{"compound": "tungsten hemicarbide", "space_group": "No. 162", "system": "Re in solid solution, chemical potentials bounded by the elemental phases or spontaneous vacancy formation, competing compounds not considered", "method": "RPBE on r2SCAN geometries", "remark": "not checked against measurements", "Q_int (equilibrium, W-rich, from the most stable site) [eV]": 6.15, "Q_int (equilibrium, C-rich, from the most stable site) [eV]": 6.20}
{"compound": "TiSi2", "space_group": "Cmcm", "system": "dissolved Be, rich limits set by the pure elements or spontaneous vacancies, ignoring other compounds", "method": "RPBE on r2SCAN geometries", "remark": "not checked against measurements", "Q_int (equilibrium, Ti-rich, from the most stable site) [eV]": 4.53, "Q_int (equilibrium, Si-rich, from the most stable site) [eV]": 3.84}
{"compound": "tantalum(IV) carbide", "space_group": "No. 225", "system": "Be in solid solution, chemical potentials bounded by the elemental phases or spontaneous vacancy formation, competing compounds not considered", "method": "RPBE on r2SCAN geometries", "remark": "not checked against measurements", "Q_int (equilibrium, Ta-rich, from the most stable site) [eV]": 4.32, "Q_int (equilibrium, C-rich, from the most stable site) [eV]": 4.33}
{"compound": "dipalladium silicide", "space_group": "No. 189", "system": "Re in solid solution, chemical potentials bounded by the elemental phases or spontaneous vacancy formation, competing compounds not considered", "method": "r2SCAN", "remark": "not checked against measurements; this route is in doubt", "Q_int (equilibrium, Pd-rich, from the most stable site) [eV]": 2.93, "Q_int (equilibrium, Si-rich, from the most stable site) [eV]": 3.97}
{"compound": "moly disilicide", "space_group": "No. 139", "system": "Re in solid solution, chemical potentials bounded by the elemental phases or spontaneous vacancy formation, competing compounds not considered", "method": "PBEsol on r2SCAN geometries", "remark": "not checked against measurements; may not be converged with the cell's size; this route is in doubt", "Q_int (equilibrium, Mo-rich, from the most stable site) [eV]": 8.62, "Q_int (equilibrium, Si-rich, from the most stable site) [eV]": 10.42}
{"compound": "titanium monosilicide", "space_group": "No. 62", "system": "Os in solid solution, chemical potentials bounded by the elemental phases or spontaneous vacancy formation, competing compounds not considered", "method": "PBEsol on r2SCAN geometries", "remark": "not checked against measurements", "Q_int (equilibrium, Ti-rich, from the most stable site) [eV]": 5.34, "Q_int (equilibrium, Si-rich, from the most stable site) [eV]": 5.26}
{"compound": "nickel disilicide", "space_group": "No. 225", "system": "Mo in solid solution, chemical potentials bounded by the elemental phases or spontaneous vacancy formation, competing compounds not considered", "method": "RPBE on r2SCAN geometries", "remark": "not checked against measurements; this route is in doubt", "Q_int (equilibrium, Ni-rich, from the most stable site) [eV]": 4.95, "Q_int (equilibrium, Si-rich, from the most stable site) [eV]": 4.95}
{"compound": "zirconium(IV) carbide", "space_group": "No. 225", "system": "Ir in solid solution, chemical potentials bounded by the elemental phases or spontaneous vacancy formation, competing compounds not considered", "method": "optB86b-vdW on r2SCAN geometries", "remark": "not checked against measurements", "Q_int (equilibrium, Zr-rich, from the most stable site) [eV]": 4.97, "Q_int (equilibrium, C-rich, from the most stable site) [eV]": 6.16}
{"compound": "Nb", "space_group": "Im-3m", "system": "dissolved Cr", "method": "optB86b-vdW on r2SCAN geometries", "remark": "the same calculation in r2SCAN missed its lab check", "activation energy for interstitial diffusion at equilibrium, referenced to the most stable site [eV]": 2.63}
{"compound": "elemental tantalum", "space_group": "No. 136", "system": "Li in solid solution", "method": "PBEsol on r2SCAN geometries", "remark": "the same calculation in r2SCAN missed its lab check", "activation energy for interstitial diffusion at equilibrium, referenced to the most stable site [eV]": 2.29}
{"compound": "pentatitanium trisilicide", "space_group": "No. 193", "system": "In in solid solution, chemical potentials bounded by the elemental phases or spontaneous vacancy formation, competing compounds not considered", "method": "r2SCAN", "remark": "not checked against measurements; this route is in doubt", "Q_int (equilibrium, Ti-rich, from the most stable site) [eV]": 4.05, "Q_int (equilibrium, Si-rich, from the most stable site) [eV]": 3.52}
{"compound": "zirconium", "space_group": "No. 194", "system": "Mn in solid solution", "method": "PBEsol on r2SCAN geometries", "remark": "the same calculation in r2SCAN missed its lab check", "activation energy for interstitial diffusion at equilibrium, referenced to the most stable site [eV]": 0.66}